zinc blende silicon carbide, Hf-on-C substitution, q = +2, off-site relaxation to a geometry resembling Hf_i + neighboring vacancy
functional: HSE06 (partly with r²SCAN force constants) + T-matrix
remark: not checked against measurements; the defect's scattering is probably a little low; a weak resonance can come from the cell's size; from a small supercell, whose images affect the defect strongly
frequency of resonant phonon scattering: 3.8 THz